Computed values

With HSE06, we obtain for a tin atom occupying a silicon lattice site in FeSi-type RuSi a nearest-neighbor Sn-Ru distance (charge state 0) of 2.50 Å, an off-centre displacement of the Sn atom at charge 0 of 0.07 Å, a nearest-neighbor Sn-Ru distance (charge state -1) of 2.52 Å and an off-centre displacement of the Sn atom at charge -1 of 0.03 Å.